Computed values

non-crystalline InGaZnO₄, Zn atom (bonded to 4 O; 1.98 Å from the defect) at an O vacancy (charge +2; the missing O was bonded to 1 Ga and 2 Zn; nearest metals Zn at 2.0 Å, Zn at 2.0 Å, Ga at 2.6 Å, Ga at 2.9 Å and In at 3.7 Å) | r2SCAN (remark: such values missed their lab check; a learned potential made the glass; includes a lasting rearrangement of the glass) | ⁶⁷Zn quadrupolar coupling constant C_Q 28.3 MHz | EFG asymmetry parameter η 0.39
a-InGaZnO (In:Ga:Zn = 1:3:6), Zn atom (bonded to 4 O and 1 H; to 4 O without the defect; 1.71 Å from the defect) at interstitial H (charge -1; as H on metal; nearest metals Zn at 1.6 Å, Zn at 1.7 Å, Ga at 2.3 Å, Zn at 2.8 Å and In at 3.1 Å) | HSE06 on r²SCAN geometries (remark: such values missed their lab check; a learned potential made the glass; usually not the lowest form at this charge) | ⁶⁷Zn quadrupolar coupling constant C_Q -19.9 MHz